DFT results

Formula, Symmetry, System, Theory, Remark, Surface energy per unit area [J m⁻²], experimental value
Co3 Si1 Ta2 (11-23), P6₃/mmc, -, r²SCAN, -, 2.92, -
Sn5 Te6 (131), C2/m, -, r²SCAN, -, 0.18, -
Ga1 Ge1 Sr1 (0001), P6₃/mmc, -, r²SCAN+rVV10, -, 0.99, -
aluminium oxide (120), Pna2₁, -, r²SCAN, -, 1.85, Al2O3 (phase not stated): mean surface energy 0.905 J/m² (polycrystal)
Ge1 O3 Sn1 (0001), R-3, -, r²SCAN+rVV10, -, 0.14, -
Rb2HfO3, Cmcm, (311) surface, r²SCAN, perhaps lowered by a distortion, 0.54, -
langasite-type strontium tantalum gallium silicate (11-21), -, -, r²SCAN, -, 1.18, -
MgAgSb, F-43m, (210) surface, r²SCAN, -, 0.71, -
ThCr2Si2-type SmCo₂P₂ (103), -, -, r²SCAN, -, 1.30, -
Li2 Mn1 Ni1 O8 P2 (10-2), P2₁/m, -, r²SCAN+U, -, 0.67, -
Ag6 Br8 Hg1 (100), Fm-3m, -, r²SCAN, -, 0.17, -
Sr2PtZn3, Cm, (001) surface, r²SCAN, -, 0.52, -
Ge2 Ni4 Y1 (210), P4₂/mnm, NSP calculation, r²SCAN, -, 1.67, -
Cu1 Hf5 Pb3 (21-30), P6₃/mcm, -, r²SCAN, -, 1.43, -
SrGa2As2O7, R32, (11-26) surface, r²SCAN, perhaps lowered by a distortion, 0.82, -
Cd2Si2AsP3, C2, (210) surface, r²SCAN+rVV10, -, 0.93, -
Ba4Ga2O7, P21/c, (100) surface, r²SCAN, perhaps lowered by a distortion, 0.60, -
Al3 Ca1 Mg1 (103), I-4m2, -, r²SCAN, -, 0.93, -
Sc6RuTe2, P-62m, (11-20) surface, r²SCAN, -, 0.94, -
Hf3 O8 Si1 (310), P-43m, -, r²SCAN, -, 1.65, -
A15 Zr₃Au (100), -, -, r²SCAN+rVV10, -, 2.11, -
Au1 Ga1 O2 (10-11), P6₃/mmc, -, r²SCAN, may be polar, 1.16, -
Ni1 Pt2 (010), Pnma, -, r²SCAN, -, 1.94, -
Cu1 Si3 Sr2 (110), Fmmm, -, r²SCAN, -, 0.99, -